compound	symmetry	system	functional	remark	result
wurtzite ZnO	P63mc	Na_{Zn}-Cu_{Zn}	PBE0	-	(0/1-) level relative to the valence band maximum 1.05 eV
tetragonal Cr3GeN	P-421m	(1 0 0) surface plane, outermost layer Cr, subsurface CrGeN	r2SCAN meta-GGA	-	half the trace of the surface stress tensor (tensile positive) 0.7 N/m
hexagonal ZnTe	P63mc	O_{Te}, 2b position, fractional coordinates 1/3, 2/3, 0.84	HSE06 hybrid DFT	-	(0/1-) level relative to the valence band maximum 1.97 eV; (0/1-) level's depth below the conduction band minimum 0.35 eV
Sr0.7Ba2.3V2O8	R-3m	random-alloy phase	r2SCAN meta-GGA	-	formation energy per atom -3.1 eV/atom
Re6Se7I4	R3c	O on I's site, site 6a at 0 0 0.14, in equilibrium with the phases into which the crystal would decompose	r2SCAN+rVV10 with HSE06 band edges	-	defect formation energy ΔH_D,q (q = +1, E_F = E_V) 1.69 eV; defect formation energy ΔH_D,q (q = 0, E_F = E_V) 1.35 eV; defect formation energy ΔH_D,q (q = -1, E_F = E_V) 1.93 eV
cubic Ba4Si23	Pm-3n	(1 1 0) surface plane, outermost layer BaSi2 (out of BaSi4), subsurface 2 Si and, on the other side, outermost layer 2 Si (out of BaSi4), subsurface 2 Si	r2SCAN meta-GGA	-	averaged surface energy E_surf 0.51 J m⁻²; azimuthally averaged mean surface stress (tensile > 0) 0.9 N/m
wurtsalt ZnZrN2	P3m1	interstitial N	r2SCAN with HSE06 band edges	further charges may be stable	(1-/3-) level relative to the valence band maximum 2.97 eV; (1-/3-) level's depth below the conduction band minimum 0.23 eV
monoclinic FeNb2Se6	C2/m	-	r2SCAN+rVV10	-	out-of-plane distance between a layer's outermost nuclei 3.87 angstrom; repeat distance per layer in the bulk 6.31 angstrom; shortest interlayer contact 3.53 angstrom
LaMgNiSn2	P4/nmm	(112) surface, ending in Ni over Sn	r2SCAN meta-GGA	-	half the trace of the surface stress tensor (tensile positive) 0.5 N/m
hexagonal ErIrSn	P-62m	(10-10) surface plane, outermost layer Er, subsurface Ir	r2SCAN meta-GGA	-	surface energy γ 1.5 J m⁻²
monoclinic SrTcBr6	C2/m	-	r2SCAN+rVV10	-	shortest Tc–Br distance 2.49 angstrom; shortest Sr–Br distance 3.03 angstrom
InCrSe3	Cmc21	-	r2SCAN+rVV10	-	repeat distance per layer in the bulk 9.46 angstrom; shortest interlayer contact 3.79 angstrom
Mg(Ti0.75Cr0.25)2O4	P1	random-alloy phase	HSE06 hybrid DFT	-	calculated band gap E_g 2.1 eV
Ca(Cu0.25Rh0.75)2Si2	I4/mmm	random-alloy phase	r2SCAN meta-GGA	-	average Cu–Si bond length 2.39 angstrom; average Rh–Si bond length 2.38 angstrom
monoclinic Sc8RhPd2	C2/m	(0 0 1) surface plane, outermost layer a half-occupied layer of ScPd, subsurface Sc	r2SCAN meta-GGA	-	vacuum work function 3.2 eV
2H-AlN	-	C_{N}-C_{N}	r2SCAN meta-GGA	-	metastable (2+/1+) level relative to the valence band maximum 0.93 eV; metastable (1+/0) level relative to the valence band maximum 0.66 eV
hexagonal Na3As	P63/mmc	N_{As}	r2SCAN with HSE06 band edges	further charges may be stable	(1+/0) level relative to the valence band maximum 0.27 eV; (1+/0) level's depth below the conduction band minimum 0.47 eV
triclinic Ba7Fe(BO3)6	P-1	(0 0 1) surface plane, outermost layer BO, subsurface BaO2, from the bulk band edges	r2SCAN meta-GGA	-	CBM depth below vacuum 5.0 eV
anatase TiO2	-	N hopping between interstitial positions, +3 charge state	RPA+ on HSE06's orbitals	this method missed its lab check	three-dimensional diffusion barrier 1.70 eV
monoclinic ZnMoF5	C2/c	(0 0 1) surface plane, outermost layer a half-occupied layer of ZnF, subsurface F	r2SCAN+U	-	Δz of surface Zn (positive away from the slab center) -1.81 angstrom; Δz of surface F (positive away from the slab center) -0.59 angstrom
TiNi0.5Cu0.5Si	Pnma	random-alloy phase	r2SCAN meta-GGA	-	V/N 13 Å³ per atom
hexagonal Sr5V3O12F	P63/m	La_{Sr}, 4f site at (1/3, 2/3, 0.0)	r2SCAN with HSE06 band edges	further charges may be stable	number of unpaired spins in charge state +1 0.00; number of unpaired spins in charge state 0 1
trigonal MgHgS2	P3m1	Li_{Mg}	r2SCAN with HSE06 band edges	-	(3+/1-) level relative to the valence band maximum 0.31 eV; (3+/1-) level's depth below the conduction band minimum 1.42 eV
monoclinic Rb6InP3S14	C2/c	N_{S}, Wyckoff position 8f (0.13, 0.39, 0.24), at the chemical potential limit most favorable to the defect	r2SCAN+rVV10 with HSE06 band edges	-	defect formation energy with E_F halfway between the VBM and CBM 2.06 eV